First-principles data

crystal	symmetry	method	bulk modulus [GPa]
Ba6Mg6As5PH6	P31m, #157	PET-MAD-S 1.6 (machine-learned potential)	39
Al3In2GaSe6	Cm	PET-OMAD-S+D3(BJ) (machine-learned potential)	36
intermetallic YGa5Al	P4/mmm, #123	DFT (PBEsol)	69
Au4Cu4Ge (gold copper germanide)	I4/mmm, #139	DFT (PBEsol)	153
intermetallic Cr8Co	I4/mmm, #139	MACE-MPA-0 (machine-learned potential)	177
MgYAg6	C2/m	PET-MAD-S 1.6 (machine-learned potential)	77
Mg2ZnSi (magnesium zinc silicide)	Amm2, #38	PET-OMAD-S (machine-learned potential)	56
intermetallic TiCoSn	P63/mmc, #194	DFT (PBEsol)	159
intermetallic La3Al2Ga2	Immm, #71	r2SCAN meta-GGA	53
MgHgZnS3 (magnesium mercury zinc sulfide)	Imm2, #44	PET-OMat-S+D3(BJ) (machine-learned potential)	63
ZnGeSbAs	I212121	DFT (PBEsol)	59
intermetallic Hf2Ti2Mn3Ir	Pmmm, #47	SevenNet-0 (machine-learned potential)	187
KSeO4	P-1, #2	MACE-MPA-0 (machine-learned potential)	17
intermetallic RuCu5	Pm, #6	PET-OMat-S (machine-learned potential)	159
BaTa2Se6	C2/m	PET-MAD-S 1.6 (machine-learned potential)	33
intermetallic Sr3Ca5	R-3m, #166	DFT (PBEsol)	15
NiAuIn2	P-3m1	PET-OMat-S (machine-learned potential)	77
Cs4AsP5	Cm, #8	PET-OMat-S (machine-learned potential)	13
SnGe3Se3Te	R3m	SevenNet-l3i5 (machine-learned potential)	36
Ti2TaVO8 (titanium tantalum vanadium oxide)	Imm2, #44	DFT (PBEsol)	231
intermetallic Y3Pd3ZnCd2	Amm2, #38	PET-MAD-S 1.6 (machine-learned potential)	79
Ta2WB6 (tantalum tungsten boride)	R-3m, #166	MACE-MPA-0 (machine-learned potential)	254
intermetallic Sc2ZrPd3	P4/mmm, #123	PET-OMAD-S (machine-learned potential)	118
Ba2SrRuSb2O6	P-3m1, #164	MACE-MPA-0 (machine-learned potential)	66
Ta4Mo	R-3m	EAM (force field)	203
Bi4SeTe5	C2/m	DFT (PBEsol)	27
Zr8Au4ZnHg3	Immm	PET-OMAD-S (machine-learned potential)	118
Cu2P (copper phosphide)	Fm-3m, #225	MACE-MPA-0 (machine-learned potential)	111
intermetallic HfPdNiAl	P63mc, #186	PET-OMat-S (machine-learned potential)	147
intermetallic Sc2CuAg3Al6	P-6m2, #187	PET-OMAD-S (machine-learned potential)	98
intermetallic Ba2SrMg	P4mm, #99	DFT (PBEsol)	12
PbAt2	Cmc21	rVV10	17